Task: estimate the HSE06 band edges on the r2SCAN+rVV10 line-up result for a short-circuited W(110)/ZrO2(001)/W(110) capacitor with a polar Pca2_1 film (8 cation planes thick, bcc W strained to fit the film, abrupt single-domain model, polarization counted from cubic fluorite, with 1/2 F added for each outermost cation at its top interface, polarized away from the top interface) (remark: this method missed its lab check).
Answer: E_C − E_F at the interface that the polarisation points away from 1.71 eV, φ_Bn at the interface where P points from the film into the electrode 2.30 eV, E_F − E_V at the interface that the polarisation points away from 3.84 eV and φ_Bp at the interface where P points from the film into the electrode 3.25 eV

Q: What does LDA on r2SCAN+rVV10 geometries give for a ferroelectric Pca2_1 Hf0.5Zr0.5O2(001) film sandwiched between Ti-terminated TiN(111) electrodes under short-circuit conditions (ordered-alloy film 8 cation planes thick, rock-salt TiN strained to match it, abrupt single-domain model, polarization from the cubic fluorite reference, top interface with W taking the metal sites of the electrode's first plane, P pointing away from the top interface) (remark: the same calculation in HSE06 missed its lab check; the film became distorted at an interface)?
A: The E_C − E_F at the interface that the polarisation points away from is 1.06 eV, the φ_Bn at the interface where P points from the film into the electrode is 0.29 eV, the E_F − E_V at the interface that the polarisation points away from is 2.89 eV and the φ_Bp at the interface where P points from the film into the electrode is 3.66 eV.